Simulation summary

Calculations on BiBO3(001) surface (#14) (7.9 Å thick film) with sX-LDA yield a calculated smallest direct gap of 4.680 eV.
With PBEsol, we obtain for ScSeS(110) surface (#2) (11.5 Å thick film) a calculated smallest direct gap of 1.297 eV.